Simulation summary

Crystal & Space group & Case & Functional & Remark & Result \\
\hline
trigonal Ti3Si5C8 & P3m1 & P(C) center (site 2 of 8), dopant: P, 3.12% & HSE06 hybrid DFT & doubtful & M_tot per cell 0.500 μ_B; max. atomic spin moment m_s 0.072 μ_B \\
monoclinic Cd2Si2SbAs3 & C2 & - & DFT (PBEsol) & - & volume per atom 25.2 Å3/atom \\
Zn3SSeTe & C2 & In substituting for Zn (next to 2 S and 2 Se), 1 in 15 & r2SCAN meta-GGA & - & lattice parameter along the a axis 5.803 Å; b lattice parameter 17.12 Å; length of lattice vector c 4.138 Å; average distance from the dopant site to its 4 nearest neighbors 2.704 Å; atomic volume change ΔΩ/Ω_0 2.544 % \\
In2Ga3As2Sb3 & Imm2 & (010) surface, 8.6 Å film & r2SCAN meta-GGA & - & mean distance to the closest neighbouring atom 2.596 Å; film thickness (nucleus to nucleus) 7.589 Å; separation of the closest pair of atoms 2.431 Å \\
orthorhombic V3Mo & Cmcm & - & OFR2 & - & density of states within about 0.2 eV of the Fermi energy 1.357 states/eV per atom \\
Sc2InAl5N8 & Pm & neutral Al vacancy (site 2 of 5), 32-atom cell, from the pure elements & SevenNet-l3i5+D3(BJ) (machine-learned potential) & - & formation energy 9.39 eV \\
LiZrAu4 & F-43m & - & MACE-MPA-0 (machine-learned potential) & - & VRH shear modulus G 27.80 GPa; isotropic Young's modulus in the Voigt–Reuss–Hill (VRH) scheme 76.82 GPa; elastic stiffness constant C11 130.5 GPa; elastic stiffness constant C12 97.30 GPa; elastic stiffness constant C44 39.24 GPa; maximum zone-centre phonon frequency ω_max of the modelled cell 221.8 1/cm \\
TaNi2Ga & Fm-3m & (110) surface, 10.4 Å film & HSE06 hybrid DFT & - & density of states within about 0.2 eV of the Fermi energy 0.354 states/eV per atom \\